Computed values

We ran r2SCAN on solute Os atoms in orthorhombic zirconium silicide (ZrSi2) in No. 63 (chemical potentials bounded by the elemental phases or spontaneous vacancy formation, competing compounds not considered) (remark: not checked against measurements) and found that its activation energy for interstitial diffusion at equilibrium under Zr-rich conditions, referenced to the most stable site is 3.91 eV and its activation energy for interstitial diffusion at equilibrium under Si-rich conditions, referenced to the most stable site is 3.91 eV.
We ran optB86b-vdW on r2SCAN geometries on solute Li atoms in tetragonal iridium oxide (IrO2) in No. 136 (chemical potentials bounded by the elemental phases or spontaneous vacancy formation, competing compounds not considered) (remark: not checked against measurements) and found that its activation energy for interstitial diffusion at equilibrium under Ir-rich conditions, referenced to the most stable site is 0.58 eV and its activation energy for interstitial diffusion at equilibrium under O-rich conditions, referenced to the most stable site is 3.42 eV.
When solute Ti atoms in hexagonal molybdenum phosphide (MoP) in No. 187 (chemical potentials bounded by the elemental phases or spontaneous vacancy formation, competing compounds not considered) is calculated with RPBE on r2SCAN geometries (remark: not checked against measurements), the activation energy for interstitial diffusion at equilibrium under Mo-rich conditions, referenced to the most stable site is 6.97 eV and the activation energy for interstitial diffusion at equilibrium under P-rich conditions, referenced to the most stable site is 8.23 eV.